Q: What does HSE give for the (11-20) surface of Nb2WTiC4 in R3m (6.2 Å film)?
A: The theoretical band-gap energy is 0.00 eV.

Task: estimate the r²SCAN result for MnPt₅P in P4/mmm.
Answer: theoretical band-gap energy 0.00 eV

Q: What does HSE give for the (101̄0) face of Ru₅Ir in P6̄2m (16.2 Å thin film)?
A: The theoretical band-gap energy is 0.00 eV.

Q: What does HSE12s give for the (101̄0) face of Ca₂YGa₆ in P6/mmm (19.0 Å thin film)?
A: The theoretical band-gap energy is 0.00 eV.

Q: What does HSE give for the (100) face of silver antimony sulfide (AgSbS₂) in Pnma (6.2 Å thin film)?
A: The theoretical band-gap energy is 0.93 eV.
Measurements on bulk AgSbS2 (phase not stated) find a band gap of 1.72 eV.

Q: What does HSE give for BaCu₃O₄ in Cmmm (remark: doubtful)?
A: The theoretical band-gap energy is 2.63 eV.

Q: What does HSE12 give for the (112̄0) face of CoCuSnBi in P3m1 (6.1 Å thin film)?
A: The theoretical band-gap energy is 0.00 eV.

Q: What does GGA-PBEsol give for the (101̄1) face of IrRh₄ in R3̄m (4.6 Å thin film)?
A: The theoretical band-gap energy is 0.00 eV.